[optB86b-vdW on r2SCAN geometries] RuAl (ruthenium aluminide) (Pm-3m, cubic), Ca atom occupying a Ru lattice site, rich limits from the elemental reference phases or the onset of spontaneous vacancy formation, neglecting secondary compound phases (remark: not checked against measurements): heat of solution of bulk calcium at the Ru-rich limit = 2.17 eV, heat of solution of bulk calcium at the Al-rich limit = 0.91 eV
[optB86b-vdW on r2SCAN geometries] NbSi2 (niobium disilicide) (P6_222, hexagonal), Ni atom occupying a Nb lattice site (remark: not checked against measurements): dissolution energy of Ni with elemental bulk Ni and Nb as reference states = 2.32 eV
[r2SCAN] MoSi2 (I4/mmm), interstitial S, most stable site, S next to 3 Si and 3 Mo, host Si displaced off the lattice sites, S taken from S2 gas (remark: not checked against measurements): dissolution energy neglecting zero-point vibrations = 5.89 eV, dissolution energy including zero-point vibrational energy = 5.95 eV
[r2SCAN+rVV10 on rescaled r2SCAN geometries] VSi2 (P6222), S trapped at a vacancy of V, S next to 6 Si and 1 V, including the vacancy's formation, S taken from S2 gas, removed V referred to the pure element (remark: not checked against measurements): dissolution energy neglecting zero-point vibrations = 4.30 eV, dissolution energy with r2SCAN zero-point correction = 4.34 eV
[r2SCAN+rVV10 on rescaled r2SCAN geometries] MoN (molybdenum mononitride) (Pnma, orthorhombic), V_N–B complex, vacancy creation plus B insertion beside 6 Mo, B2H6 dissociating to supply B and give off H2, removed N at the pure element's chemical potential (remark: not checked against measurements; the defect's cell may have distorted, which slightly raises its energy): dissolution energy neglecting zero-point vibrations = 1.39 eV, dissolution energy with r2SCAN zero-point correction = 1.07 eV
[r2SCAN on r2SCAN+rVV10 geometries] x = 1.5 composition of a-SiOₓ modeled by Si44O66, one HF molecule, most stable site in a single supercell, center 2.63 Å from the nearest unperturbed host atom, shortest guest–host distance d(H–O) = 1.70 Å (remark: not checked against measurements; the glass is a bond-switching model): solution energy (relative to the free gas, negative if bound) = -0.45 eV
[r2SCAN] PtAl2 (platinum dialuminide) (Fm-3m, cubic), Fe atom occupying a Pt lattice site (remark: not checked against measurements): dissolution energy of Fe with elemental bulk Fe and Pt as reference states = 3.18 eV
[HSE06 on r2SCAN geometries] In atom dissolved interstitially in amorphous HfO2, charge state q = +3, electron chemical potential at midgap, average over the cells' most stable sites (remark: not checked against measurements; a learned potential made the glass; the glass settled further in some cells): E_sol (ref. free In atom) = -2.00 eV
[optB86b-vdW on r2SCAN geometries] Ti2AlC (P63/mmc), In on Al's site (remark: not checked against measurements): dissolution energy of In with elemental bulk In and Al as reference states = 0.16 eV
[rev-vdW-DF2 on r2SCAN+rVV10 geometries] amorphous ZrSiO4, one N2 molecule, at one cell's lowest site, centred 2.71 Å from the nearest atom of the undisturbed glass, closest contact N to Zr 2.51 Å (remark: not checked against measurements; a learned potential made the glass; bonds of the glass change): solution energy (relative to the free gas, negative if bound) = -0.18 eV
[r2SCAN] extra Cs atom in porous OSG (SiCOH) with CH3:Si = 2:3, charge state q = +1, electron chemical potential at midgap, average over the cells' most stable sites (remark: not checked against measurements; the glass is a bond-switching model): solution energy relative to bulk Cs = -2.01 eV, E_sol (ref. free Cs atom) = -2.69 eV
[PBEsol on r2SCAN geometries] Co atom dissolved interstitially in amorphous ZrSiO4, charge state q = +2, electron chemical potential at midgap, average over the cells' most stable sites (remark: not checked against measurements; a learned potential made the glass): solution energy relative to bulk Co = 1.23 eV, E_sol (ref. free Co atom) = -4.59 eV
[optB86b-vdW on r2SCAN geometries] MoC (molybdenum monocarbide) (P-6m2, hexagonal), In atom occupying a Mo lattice site, rich limits from the elemental reference phases or the onset of spontaneous vacancy formation, neglecting secondary compound phases (remark: not checked against measurements): heat of solution of bulk indium at the Mo-rich limit = 5.23 eV, heat of solution of bulk indium at the C-rich limit = 4.78 eV
[r2SCAN] P atom dissolved interstitially in amorphous Ru50Zr50, optimized from starting points in the largest free-volume pockets, avg. over sites (remark: not checked against measurements; a learned potential made the glass): solution energy relative to bulk P = -2.02 eV, solution energy at the saddle point of the lowest-barrier hop, relative to bulk P = -1.27 eV
[r2SCAN+rVV10 on rescaled r2SCAN geometries] Ti2N (dititanium nitride) (P4_2/mnm, tetragonal), Ar interstitial, ground-state site, source gas: Ar (remark: not checked against measurements): dissolution energy neglecting zero-point vibrations = 7.86 eV, dissolution energy with r2SCAN zero-point correction = 7.91 eV
[DD-PBE0 on r2SCAN geometries] extra Tl atom in fluorosilicate glass (SiOF) with 7% F, total cell charge 0, mean over cells of the lowest-energy site (remark: not checked against measurements; the glass is a bond-switching model): E_sol (ref. free Tl atom) = 0.12 eV